BaAuIn2Ge (I4mm), neutral Au vacancy, 25-atom cell; rev-vdW-DF2; density of states within about 0.4 eV of the Fermi energy 0.400 states/eV per atom
MoCoGe, (001) surface slab, slab thickness of about 14 Å, indexed in the ordered cell, Mo atoms nearest the surface replaced with Hf; r2SCAN (remark: doubtful: the cells may be in different spin or electronic states, so their differences needn't come from the stated change); density of states within about 0.2 eV of the Fermi energy 0.649 states/eV per atom
Ca4LaY3Te7S (Cm, monoclinic), dopants far apart; PET-OMAD-S (machine-learned potential); E(pair) − E(isolated defects) 0.155 eV
Li4YLu3Pt4Ge4 (P-43m, cubic); PET-OMAD-S (machine-learned potential); formation energy -0.84 eV/atom
LiSeAsS (Pm, monoclinic), neutral Li on the S site (LiS), simulation box of 48 atoms; r2SCAN; maximum atomic displacement in the host lattice 0.673 angstrom
(10-11) Ir2PdSn4 surface (R-3m, rhombohedral), 3.6 Å slab; vdW-DF; density of states within about 0.2 eV of the Fermi energy 0.755 states/eV per atom
CdZn5O6 (Cm, monoclinic), neutral O-site vacancy (VO) (site 6 of 6), 24 atoms per supercell, pure elements as reference; MACE-MPA-0 (machine-learned potential); energy of formation 4.43 eV
(101) WMo4Si3 surface (I4/mcm, tetragonal), 6.6 Å slab; r2SCAN; density of states within about 0.2 eV of the Fermi energy 0.759 states/eV per atom
(110) Zr2VN2 surface (C2/m, monoclinic), 12.3 Å slab; LDA; work function φ 2.45 eV
(110) TaWMoSi6 surface (I4mm, tetragonal), 6.8 Å slab; r2SCAN; work function φ 4.18 eV
TaRuRh2 (P4/mmm, tetragonal), Pt atom occupying a Ru lattice site (PtRu), 1 in every 8 substituted; r2SCAN; length of lattice vector a 3.855 angstrom; c-axis length 3.897 angstrom; ⟨d⟩ from the doped site to its 12 NNs 2.754 angstrom; volume change per atom 0.274 %
(101) Zr5MnSb2 surface (I4/mcm, tetragonal), 12.2 Å slab; r2SCAN (remark: doubtful: it includes the strain energy of another functional's geometry); surface energy 1.69 J/m^2
TiMnSe4 (C2/m), sheet, 1 layer; vdW-DF2; calculated energy band gap 0.00 eV
Rh3Zn2Al (Cmmm, orthorhombic); r2SCAN; mean atomic volume 13.2 Å³/atom
Ba2Pd5B4 (C2/m, monoclinic), Al atom occupying a B lattice site (AlB) (9-fold site), 1 in every 12 substituted; r2SCAN; substitution energy 0.87 eV
Ba5Ag3 (P63/mcm, hexagonal), Ca atom occupying a Ba lattice site (CaBa) (14-fold site), 1 in every 20 substituted; r2SCAN; density of states within about 0.4 eV of the Fermi energy 0.966 states/eV per atom
TiCo4Al3 (I4/mmm, tetragonal), neutral Ti-site vacancy (VTi), simulation box of 32 atoms; r2SCAN; density of states within about 0.4 eV of the Fermi energy 0.364 states/eV per atom; spin polarization P close to the Fermi level 28.86 %; total spin magnetic moment of the cell 1.78 μ_B; largest single-site spin moment (m_max) 0.532 μ_B
ordered In0.25Al0.75P (Cm, monoclinic); r2SCANh; calculated widest band gap in the vicinity of the Fermi level 2.553 eV; calculated ε(lowest unoccupied) − ε(highest occupied) 2.553 eV
HfTiAsP (P-3m1); r2SCAN; density of states within about 0.4 eV of the Fermi energy 0.335 states/eV per atom
(001) MgHf2S4 surface (C2/m, monoclinic), 5.5 Å slab; PBEsol; surface energy 1.73 J/m^2
ordered TiNiGe0.75Si0.25 (Pm, monoclinic), Zn atom occupying a Ni lattice site (ZnNi) (site 1 of 4), 1 in every 8 substituted; r2SCAN; density of states within about 0.4 eV of the Fermi energy 0.549 states/eV per atom
(111) Ir3Rh surface (Pm-3m, cubic), 4.4 Å slab; MS1 (remark: doubtful: it includes the strain energy of another functional's geometry); surface energy 2.61 J/m^2
K2TeBr4I2 (C2/m, monoclinic); PBEsol (remark: without LO-TO splitting); ω_max(Γ) 189 cm⁻¹
W2MoCo3 (Pmm2, orthorhombic), neutral Mo on the W site (MoW) (next to 9 Co, 1 Mo and 2 W), 36 atoms per supercell, pure elements as reference; HSE06 (remark: doubtful: it includes the strain energy of another functional's geometry); energy of formation 0.01 eV
C49 zirconium disilicide; HSE06; density of states within about 0.2 eV of the Fermi energy 0.181 states/eV per atom
(010) Rb2TiF5 surface (Immm, orthorhombic), 15.8 Å slab; r2SCAN; density of states within about 0.2 eV of the Fermi energy 0.131 states/eV per atom; spin polarization P close to the Fermi level 99.99 %; largest single-site spin moment (m_max) 0.865 μ_B
(110) tungsten(IV) oxide surface (Fm-3m, cubic), 6.9 Å slab; r2SCAN; surface energy 1.03 J/m^2
Nb2CrFeRu2 (C2/m, monoclinic); SCAN+rVV10 (remark: doubtful: it includes the strain energy of another functional's geometry); energy of mixing ΔE_mix (reference states: Nb2CrFe3 and Nb2CrRu3, both in space group R-3m) -69.36 meV atom⁻¹
Ti3VC3 (Cmcm), Hf substituting for Ti (site 2 of 2), 1 in 12; PBEsol; density of states within about 0.4 eV of the Fermi energy 0.444 states/eV per atom
SrLaSi3 (Cmcm), neutral Si interstitial, 30-atom cell, from the pure elements; r2SCAN+SOC (remark: doubtful: it includes the strain energy of another functional's geometry); energy of formation 2.58 eV
InGa5PSb5 (P3m1, trigonal), neutral Ga-site vacancy (VGa) (site 5 of 5), simulation box of 36 atoms; HSE03 (remark: doubtful: the moment doesn't fit the electron count, so bands are partly filled on this k-mesh); calculated ε(lowest unoccupied) − ε(highest occupied) 0.000 eV; total spin magnetic moment of the cell 1.18 μ_B; largest single-site spin moment (m_max) 0.188 μ_B
Ti3MoAl2 (P-3m1, trigonal); r2SCAN; length of lattice vector a 4.476 angstrom; c-axis length 5.511 angstrom